DFT results

Q: What does r2SCAN+rVV10 with HSE06 band edges give for Ga_Ge in GeSiS3 in P21/c?
A: The emission linewidth at 300 K for electron capture by the 0 charge state is 0.50 eV.

Q: What does r2SCAN with HSE06 band edges give for Mg on Sm's site in RbSmO2 in R-3m (remark: further charges may be stable)?
A: The emission linewidth at 300 K for electron capture by the 0 charge state is 0.60 eV.

Task: estimate the r2SCAN with HSE06 band edges result for F on O's site in Ba2InTaO6 in Fm-3m (remark: further charges may be stable).
Answer: free-to-bound emission linewidth at 300 K (hole capture in charge state 0) 0.72 eV

Task: estimate the r2SCAN+rVV10 with HSE06 band edges result for V_As in Mg2SrAs2 in P-3m1 (remark: further charges may be stable).
Answer: emission linewidth at 300 K for electron capture by the +2 charge state 0.34 eV